Calculated properties

- one adsorbed P atom on the bare (101̄0) surface of AlN: transition-state theory on rev-vdW-DF2 with r2SCAN+rVV10's prefactor (remark: the same calculation in r2SCAN+rVV10 missed its lab check on barriers) Γ_hop per path in the second easiest direction at 25 °C 4e-22 s⁻¹, Γ_hop per path in the second easiest direction at 100 °C 3.8e-15 s⁻¹, Γ_hop per path in the second easiest direction at 250 °C 3.5e-07 s⁻¹, Γ_hop per path in the second easiest direction at 400 °C 0.0091 s⁻¹
- individual Sn atom on the (110) surface of Cu: transition-state theory on r2SCAN+rVV10 (remark: this method missed its lab check on barriers) Γ_hop per path in the second easiest direction at 25 °C 5.6e-10 s⁻¹, Γ_hop per path in the second easiest direction at 100 °C 1.2e-05 s⁻¹, Γ_hop per path in the second easiest direction at 250 °C 1.1 s⁻¹, Γ_hop per path in the second easiest direction at 400 °C 610 s⁻¹
- one In atom adsorbed on clean p(2×2)-reconstructed Ge(100) with asymmetric dimers: transition-state theory on HSE06//r2SCAN+rVV10 with r2SCAN+rVV10's prefactor (remark: the same calculation in r2SCAN+rVV10 missed its lab check on barriers; may depend on the cell and k-mesh) Γ_hop per path in the second easiest direction at 25 °C 1.6e+08 s⁻¹, Γ_hop per path in the second easiest direction at 100 °C 1.1e+09 s⁻¹, Γ_hop per path in the second easiest direction at 250 °C 9.8e+09 s⁻¹, Γ_hop per path in the second easiest direction at 400 °C 3.3e+10 s⁻¹
- one adsorbed indium atom on a dimerized Si(100)-(2×1) surface whose dimer atoms each carry a single hydrogen atom: transition-state theory on rev-vdW-DF2 with r2SCAN+rVV10's prefactor (remark: the same calculation in r2SCAN+rVV10 missed its lab check on barriers) Γ_hop per path in the second easiest direction at 25 °C 1e+06 s⁻¹, Γ_hop per path in the second easiest direction at 100 °C 1.5e+07 s⁻¹, Γ_hop per path in the second easiest direction at 250 °C 3.2e+08 s⁻¹, Γ_hop per path in the second easiest direction at 400 °C 1.8e+09 s⁻¹
- individual Sb atom on the (110) surface of Al: transition-state theory on RPBE with r2SCAN+rVV10's prefactor (remark: the same calculation in r2SCAN+rVV10 missed its lab check on barriers) Γ_hop per path in the second easiest direction at 25 °C 24 s⁻¹, Γ_hop per path in the second easiest direction at 100 °C 3400 s⁻¹, Γ_hop per path in the second easiest direction at 250 °C 990000 s⁻¹, Γ_hop per path in the second easiest direction at 400 °C 2.3e+07 s⁻¹
- individual Ag atom on the (100) surface of W: transition-state theory on r2SCAN+rVV10 (remark: this method missed its lab check on barriers; the slab's magnetism may be an artefact) Γ_hop per path in the second easiest direction at 25 °C 14000 s⁻¹, Γ_hop per path in the second easiest direction at 100 °C 570000 s⁻¹, Γ_hop per path in the second easiest direction at 250 °C 4e+07 s⁻¹, Γ_hop per path in the second easiest direction at 400 °C 4.2e+08 s⁻¹
- individual Cl atom on the (100) surface of Mo: transition-state theory on r2SCAN+rVV10 with PBEsol's prefactor (remark: this method missed its lab check on barriers; the slab's magnetism may be an artefact) Γ_hop per path in the second easiest direction at 25 °C 7.6e+09 s⁻¹, Γ_hop per path in the second easiest direction at 100 °C 2.5e+10 s⁻¹, Γ_hop per path in the second easiest direction at 250 °C 9.9e+10 s⁻¹
- one adsorbed Zr atom on the bare (101̄0) surface of GaN: transition-state theory on r2SCAN+rVV10 (remark: this method missed its lab check on barriers; the adatom is metastable, as it's lower once it enters or rearranges the surface; assumes that the spin changes freely along the path) Γ_hop per path in the second easiest direction at 25 °C 6.6e-47 s⁻¹, Γ_hop per path in the second easiest direction at 100 °C 5.4e-35 s⁻¹, Γ_hop per path in the second easiest direction at 250 °C 2.1e-21 s⁻¹, Γ_hop per path in the second easiest direction at 400 °C 7e-14 s⁻¹
- a single N adatom on bare RuO2(110): transition-state theory on RPBE with rev-vdW-DF2's prefactor (remark: the same calculation in r2SCAN+rVV10 missed its lab check on barriers; the adatom is metastable, as it's lower once it enters or rearranges the surface; the slab's magnetism may be an artefact) Γ_hop per path in the second easiest direction at 25 °C 1.1e-15 s⁻¹, Γ_hop per path in the second easiest direction at 100 °C 4e-10 s⁻¹, Γ_hop per path in the second easiest direction at 250 °C 0.00084 s⁻¹, Γ_hop per path in the second easiest direction at 400 °C 2.7 s⁻¹
- one adsorbed Cl atom on the bare (110) surface of NiAl: transition-state theory on r2SCAN+rVV10 (remark: this method missed its lab check on barriers; only a scale, as the barrier is under 3 kT) Γ_hop per path in the second easiest direction at 250 °C 2.2e+11 s⁻¹, Γ_hop per path in the second easiest direction at 400 °C 4.2e+11 s⁻¹
- isolated Ni atom on the clean (101̄0) surface of wurtzite-phase ZnO: transition-state theory on rev-vdW-DF2 with r2SCAN+rVV10's prefactor (remark: the same calculation in r2SCAN+rVV10 missed its lab check on barriers; the adatom is metastable, as it's lower once it enters or rearranges the surface; assumes that the spin changes freely along the path) Γ_hop per path in the second easiest direction at 25 °C 1.9e-12 s⁻¹, Γ_hop per path in the second easiest direction at 100 °C 1.6e-07 s⁻¹, Γ_hop per path in the second easiest direction at 250 °C 0.064 s⁻¹, Γ_hop per path in the second easiest direction at 400 °C 82 s⁻¹
- adsorbed Na monomer on clean ZrO₂(1̄11) (monoclinic phase): transition-state theory on r2SCAN+rVV10 (remark: this method missed its lab check on barriers) Γ_hop per path in the second easiest direction at 25 °C 430 s⁻¹, Γ_hop per path in the second easiest direction at 100 °C 58000 s⁻¹, Γ_hop per path in the second easiest direction at 250 °C 1.6e+07 s⁻¹, Γ_hop per path in the second easiest direction at 400 °C 3.5e+08 s⁻¹